{"compound": "SiO2(101) (α-cristobalite, 4.9 single silanols/nm²)", "system": "band of the Si-O stretch of OH bonded to Si (mixed with the bend of OH bonded to Si; motion of the slab's own bonds; the lower in wavenumber of 2 such; one mode per cell) at the reacting site after the step O-H* + Hf(MeCp)2Me(OMe) → O-Hf(MeCp)Me(OMe)* + MeCpH, cell area 1.6 nm²", "method": "DFT (PBEsol)", "remark": "not checked against measurements; the product may have lower forms", "IR intensity per cell from the dynamic dipole normal to the surface [km/mol]": 71}